DFT results

InRu3Ta2 (space group P4/mmm), neutral V_In, simulation box of 24 atoms
functional: TASK
density of states N(E) averaged over approximately E_F ± 0.4 eV: 0.528 states/eV per atom

PdTlF3 (space group Pm-3m), neutral V_Tl, simulation box of 40 atoms
functional: PBEsol+DMFT
largest screened d-shell local moment in the paramagnetic phase: 1.660 μ_B
highest instantaneous on-site magnetic moment of the d electrons: 1.777 μ_B